We ran r²SCAN+rVV10 on a free-standing (010) film of 6 cation layers cut from monoclinic (P21/c) ZrO2 (with 1 HF taken up on each face per 27 Å² cell) (remark: not checked against measurements) and found that its surface energy (mean of both faces, relative to the crystal and free HF at 0 K) is 0.43 J/m2, its energy relative to the bulk monoclinic (P21/c) phase and free HF at 0 K is 119.7 meV per cation and its energy change from the bare film (per HF taken up, negative if favorable) is -1.961 eV.

We ran r²SCAN+rVV10 on a free-standing HfO2 slab (parent phase: polar orthorhombic Pca21, orientation: (111), cation layers: 6) ([001] polar axis, 1×2 in-plane cell, 2 OH⁻ per 90 Å² cell bound to the positive side, each balanced by one H⁺ bound to the negative side) (remark: not checked against measurements) and found that its surface energy (mean of both faces, relative to the crystal and free H2O at 0 K) is 1.28 J/m2, its energy relative to the bulk monoclinic (P21/c) phase and free H2O at 0 K is 343.9 meV per cation, its energy of the crystal that it was cut from relative to the bulk monoclinic (P21/c) phase is 44.8 meV per cation and its energy change from the bare film (per pair of charges put on the faces, taking up H2O, negative if favorable) is -2.931 eV.

We ran HSE06 on r²SCAN+rVV10 geometries on an unsupported (100) nanosheet comprising 4 cationic layers of m-Hf0.5Zr0.5O2 (P21/c) (alternating Hf and Zr planes, bare surfaces) (remark: not checked against measurements) and found that its surface energy (mean of both faces) is 1.71 J/m2, its energy relative to the bulk monoclinic (P21/c) phase is 731.3 meV per cation and its magnitude of the difference between its faces' vacuum levels is 0.00 eV.